Calculated properties

monoclinic β-Ga2O3 (C2/m) with 4.17% of the Ga atoms replaced by Te (1.6×10²¹ cm⁻³) (periodic neutral impurity centers of C1h symmetry, 6 O in the first coordination shell, pristine r2SCAN lattice vectors, non-SOC calculation) was studied in LAK on r2SCAN geometries (remark: not checked against measurements; another form is close in energy, and other methods may prefer it), where its computed occupied–unoccupied gap of the doped cell on the sampled k-grid equals 0.325 eV.